{"formula": "NbTaAg₂O₆", "sg": "Cm, monoclinic", "xc": "MACE-MPA-0 (machine-learned potential)", "remark": "doubtful", "G_VRH [GPa]": 40.79, "aggregate Young's modulus Y (VRH) [GPa]": 111.1, "polycrystalline Poisson's ratio ν (Hill average)": 0.362, "polycrystalline longitudinal sound velocity [km s⁻¹]": 5.045, "transverse wave speed cT in a polycrystalline solid [km s⁻¹]": 2.346, "θD from the mean sound velocity [K]": 333.5}
{"formula": "AlSc₅N₆", "sg": "C2/m, monoclinic", "xc": "PET-OMat-S (machine-learned potential)", "G_VRH [GPa]": 144.4, "aggregate Young's modulus Y (VRH) [GPa]": 348.6, "polycrystalline Poisson's ratio ν (Hill average)": 0.207, "polycrystalline longitudinal sound velocity [km s⁻¹]": 9.647, "transverse wave speed cT in a polycrystalline solid [km s⁻¹]": 5.863, "θD from the mean sound velocity [K]": 865.5}
{"formula": "Hg₃CdI₈", "sg": "P-42m, tetragonal", "xc": "PET-OMat-S+D3(BJ) (machine-learned potential)", "G_VRH [GPa]": 5.91, "aggregate Young's modulus Y (VRH) [GPa]": 15.57, "elastic stiffness coefficient c11 [GPa]": 20.71, "elastic stiffness coefficient c12 [GPa]": 15.45, "elastic stiffness coefficient c13 [GPa]": 11.06, "elastic stiffness coefficient c33 [GPa]": 15.27}
{"formula": "AlTiNbC", "sg": "P-6m2, hexagonal", "xc": "PET-OMAD-S (machine-learned potential)", "G_VRH [GPa]": 106.7, "aggregate Young's modulus Y (VRH) [GPa]": 257.6, "highest Γ-point phonon frequency of the simulation cell [cm-1]": 659.7, "energy relative to the P-3m1 ordering [meV atom⁻¹]": -20.87, "polycrystalline Poisson's ratio ν (Hill average)": 0.207, "polycrystalline longitudinal sound velocity [km s⁻¹]": 7.340}
{"formula": "Al₄C₂Si", "sg": "R3m, rhombohedral", "xc": "PET-MAD-S 1.6 (machine-learned potential)", "G_VRH [GPa]": 34.24, "aggregate Young's modulus Y (VRH) [GPa]": 92.46, "elastic stiffness coefficient c11 [GPa]": 166.2, "elastic stiffness coefficient c12 [GPa]": 57.21, "elastic stiffness coefficient c13 [GPa]": 71.21, "elastic stiffness coefficient c33 [GPa]": 199.8}
{"formula": "zinc-blende SnGe", "xc": "PET-OMAD-S (machine-learned potential)", "G_VRH [GPa]": 25.38, "aggregate Young's modulus Y (VRH) [GPa]": 64.97, "energy relative to the P3m1 phase [meV atom⁻¹]": -36.31, "polycrystalline Poisson's ratio ν (Hill average)": 0.280, "HV (empirical estimate) [GPa]": 3.832, "polycrystalline longitudinal sound velocity [km s⁻¹]": 3.861}
{"formula": "cadmium metastannate", "sg": "Cm, monoclinic", "xc": "MACE-MPA-0 (machine-learned potential)", "G_VRH [GPa]": 29.64, "aggregate Young's modulus Y (VRH) [GPa]": 82.15, "polycrystalline Poisson's ratio ν (Hill average)": 0.386, "polycrystalline longitudinal sound velocity [km s⁻¹]": 4.726, "transverse wave speed cT in a polycrystalline solid [km s⁻¹]": 2.039, "θD from the mean sound velocity [K]": 291.6, "experiment": "CdSnO3 (perovskite structure, Pnma): longitudinal speed of sound 6.33 km/s (polycrystal), transverse speed of sound 3.38 km/s (polycrystal)"}
{"formula": "VSr₂AlO₆", "sg": "P4/mmm, tetragonal", "xc": "PET-MAD-S 1.6 (machine-learned potential)", "G_VRH [GPa]": 123.8, "aggregate Young's modulus Y (VRH) [GPa]": 302.2, "elastic stiffness coefficient c11 [GPa]": 326.1, "elastic stiffness coefficient c12 [GPa]": 111.3, "elastic stiffness coefficient c13 [GPa]": 116.7, "elastic stiffness coefficient c33 [GPa]": 280.6}
{"formula": "rock-salt rubidium hydride", "sg": "Fm-3m, cubic", "xc": "PBE", "G_VRH [GPa]": 8.62, "aggregate Young's modulus Y (VRH) [GPa]": 20.71, "elastic stiffness coefficient c11 [GPa]": 24.57, "elastic stiffness coefficient c12 [GPa]": 5.05, "elastic stiffness coefficient c44 [GPa]": 7.94}
{"formula": "YPtBi", "sg": "F-43m", "xc": "BLYP", "G_VRH [GPa]": 35.14, "aggregate Young's modulus Y (VRH) [GPa]": 91.78, "elastic stiffness coefficient c11 [GPa]": 125.7, "elastic stiffness coefficient c12 [GPa]": 55.36, "elastic stiffness coefficient c44 [GPa]": 35.13, "polycrystalline Poisson's ratio ν (Hill average)": 0.306}
{"formula": "Pb₂RbI₅", "sg": "I4/mcm, tetragonal", "xc": "PET-MAD-S 1.6 (machine-learned potential)", "G_VRH [GPa]": 7.76, "aggregate Young's modulus Y (VRH) [GPa]": 19.50, "elastic stiffness coefficient c11 [GPa]": 24.63, "elastic stiffness coefficient c12 [GPa]": 16.88, "elastic stiffness coefficient c13 [GPa]": 6.32, "elastic stiffness coefficient c33 [GPa]": 17.52}
{"formula": "Ni9Al2Ge", "sg": "P4/mmm", "xc": "SevenNet-l3i5 (machine-learned potential)", "G_VRH [GPa]": 74.46, "aggregate Young's modulus Y (VRH) [GPa]": 198.1, "elastic stiffness coefficient c11 [GPa]": 255.3, "elastic stiffness coefficient c12 [GPa]": 165.9, "elastic stiffness coefficient c13 [GPa]": 164.8, "elastic stiffness coefficient c33 [GPa]": 252.0}
{"formula": "AlGa₃As₂Sb₂", "sg": "Cm, monoclinic", "xc": "PBEsol", "G_VRH [GPa]": 35.24, "aggregate Young's modulus Y (VRH) [GPa]": 88.31, "polycrystalline Poisson's ratio ν (Hill average)": 0.253, "HV (empirical estimate) [GPa]": 5.322, "polycrystalline longitudinal sound velocity [km s⁻¹]": 4.570}
{"formula": "Sn₂C₃Si₃", "sg": "Cm, monoclinic", "xc": "PET-OMat-S (machine-learned potential)", "G_VRH [GPa]": 69.58, "aggregate Young's modulus Y (VRH) [GPa]": 174.1, "polycrystalline Poisson's ratio ν (Hill average)": 0.251, "polycrystalline longitudinal sound velocity [km s⁻¹]": 6.622, "transverse wave speed cT in a polycrystalline solid [km s⁻¹]": 3.817, "θD from the mean sound velocity [K]": 505.6}
{"formula": "NiPtFeMn", "sg": "Pmmm, orthorhombic", "xc": "MACE-MPA-0 (machine-learned potential)", "G_VRH [GPa]": 89.67, "aggregate Young's modulus Y (VRH) [GPa]": 231.2}
{"formula": "PdTiZrSi₃", "sg": "Amm2, orthorhombic", "xc": "PET-OMat-S (machine-learned potential)", "G_VRH [GPa]": 54.25, "aggregate Young's modulus Y (VRH) [GPa]": 142.1, "polycrystalline Poisson's ratio ν (Hill average)": 0.310, "polycrystalline longitudinal sound velocity [km s⁻¹]": 5.884, "transverse wave speed cT in a polycrystalline solid [km s⁻¹]": 3.088, "θD from the mean sound velocity [K]": 407.7}
{"formula": "In₄As₃N", "sg": "P-43m, cubic", "xc": "LDA", "remark": "doubtful: differences from other cells or methods may come from unequal k-meshes, smearings or other settings", "G_VRH [GPa]": 26.47, "aggregate Young's modulus Y (VRH) [GPa]": 70.73, "elastic stiffness coefficient c11 [GPa]": 97.43, "elastic stiffness coefficient c12 [GPa]": 59.23, "elastic stiffness coefficient c44 [GPa]": 32.93, "polycrystalline Poisson's ratio ν (Hill average)": 0.336}
{"formula": "CoIrSi₂", "sg": "Pmn2₁, orthorhombic", "xc": "PET-OMat-S (machine-learned potential)", "G_VRH [GPa]": 85.49, "aggregate Young's modulus Y (VRH) [GPa]": 223.9}
{"formula": "Cd₃SSeTe", "sg": "P3m1, trigonal", "xc": "PET-OMat-S (machine-learned potential)", "G_VRH [GPa]": 15.02, "aggregate Young's modulus Y (VRH) [GPa]": 40.29, "elastic stiffness coefficient c11 [GPa]": 62.53, "elastic stiffness coefficient c12 [GPa]": 33.78, "elastic stiffness coefficient c13 [GPa]": 29.09, "elastic stiffness coefficient c33 [GPa]": 72.30}
{"formula": "GeSi₇", "sg": "P-43m, cubic", "xc": "LDA", "G_VRH [GPa]": 61.84, "aggregate Young's modulus Y (VRH) [GPa]": 152.2, "elastic stiffness coefficient c11 [GPa]": 156.7, "elastic stiffness coefficient c12 [GPa]": 62.71, "elastic stiffness coefficient c44 [GPa]": 74.32}
{"formula": "Sc5In2N7", "sg": "C2/m", "xc": "SevenNet-0 (machine-learned potential)", "G_VRH [GPa]": 92.89, "aggregate Young's modulus Y (VRH) [GPa]": 238.2}
{"formula": "CaPbSn2O6", "sg": "P4/mmm", "xc": "MACE-MPA-0 (machine-learned potential)", "G_VRH [GPa]": 80.95, "aggregate Young's modulus Y (VRH) [GPa]": 205.6, "elastic stiffness coefficient c11 [GPa]": 274.9, "elastic stiffness coefficient c12 [GPa]": 86.95, "elastic stiffness coefficient c13 [GPa]": 84.75, "elastic stiffness coefficient c33 [GPa]": 275.5}
{"formula": "Mg₂SSe", "sg": "R-3m, rhombohedral", "xc": "PBEsol", "G_VRH [GPa]": 48.82, "aggregate Young's modulus Y (VRH) [GPa]": 119.1, "elastic stiffness coefficient c11 [GPa]": 135.6, "elastic stiffness coefficient c12 [GPa]": 38.52, "elastic stiffness coefficient c13 [GPa]": 38.76}
{"formula": "cadmium telluride", "xc": "revPBE+D3(BJ)", "G_VRH [GPa]": 12.18, "aggregate Young's modulus Y (VRH) [GPa]": 33.43, "elastic stiffness coefficient c11 [GPa]": 52.80, "elastic stiffness coefficient c12 [GPa]": 38.93, "elastic stiffness coefficient c44 [GPa]": 17.77, "experiment": "shear modulus 14.2 GPa, Young's modulus 37 GPa (zincblende), C11 53.51 GPa (zincblende, 298 K), C12 37 GPa (zincblende), C44 20.4 GPa (cubic)"}